the reaction Ru(Cp)* → Ru(cyclo[CCHCHCHCH])* + H* on Ru(0001) precovered with 3.9 N per nm² (cell cross-section 1.02 nm^2) was studied in optB88-vdW//rev-vdW-DF2 (remark: this method puts whole depositions too far uphill; the layer rearranges into a higher form than its reference, and a lower one may exist; the search may have missed a lower arrangement of the layer), where its reaction energy at infinite separation of the adsorbed species equals 0.82 eV.
Within r2SCAN+rVV10, the reaction Mo(cht)(CO)3 → Mo(cht)(CO)2* + CO* (Mo(cht)(CO)3 = tricarbonyl(cycloheptatriene)molybdenum) at a full inhibitor layer of acetylacetone (enol) (bound by Hacac → C5H7O2* + ½ H2; 3.3 per nm²), less one molecule per cell, on bare Mo(110) (1.54 nm² cell) (remark: not checked against measurements; a spectator ligand has slipped on or left its metal) is found to have a reaction energy to the adsorbed products, relative to the separated reactants of -1.22 eV.